When Ni substituting for Sn in IrSn2 (space group Fm-3m) (1 in 16) is calculated with r2SCAN+SOC, the D(E) averaged from about 0.4 eV below to about 0.4 eV above E$_F$ is 0.478 states/eV per atom.

When the (100) surface of WTaAs3 (space group C2/m) (11.0 Å film) is calculated with r2SCAN meta-GGA, the average nearest-neighbor distance is 2.532 angstrom, the slab thickness between the outermost nuclei is 9.146 angstrom and the smallest interatomic separation is 2.476 angstrom.

When a neutral Al vacancy (V$_\text{Al}$) in LaZnAl (space group C2/m) (24-atom cell) is calculated with HSE06 hybrid DFT, the D(E) averaged from about 0.4 eV below to about 0.4 eV above E$_F$ is 0.485 states/eV per atom.

When Pd$_8$InGa$_2$ (space group Immm) is calculated with DFT (PBEsol) (remark: without LO-TO splitting), the highest optical phonon frequency at Γ is 229 cm-1.

We ran rev-vdW-DF2 on substitutional In on the Al site (In$_\text{Al}$) (next to 6 Al, 6 Ni and 2 Pt) in PtNi$_2$Al$_3$ (space group Pmmm) (1 in 12) (remark: doubtful: it includes the strain energy of another functional's geometry) and found that its substitution energy is 1.52 eV.

We ran DFT-LDA on a (100)-oriented SrAg$_2$Al$_2$ surface (space group I4/mmm) (6.5 Å film) and found that its D(E) averaged from about 0.2 eV below to about 0.2 eV above E$_F$ is 0.491 states/eV per atom.

When substitutional Nb on the Mo site (Nb$_\text{Mo}$) in Ta$_2$WMo (space group F-43m) (1 in 8) is calculated with SevenNet-0 (machine-learned potential), the substitution energy is 0.33 eV.

We ran GFN1-xTB (tight binding) on HfZrPt$_{16}$ (space group C2/m) and found that its cell volume per atom is 18.1 Å^3/atom.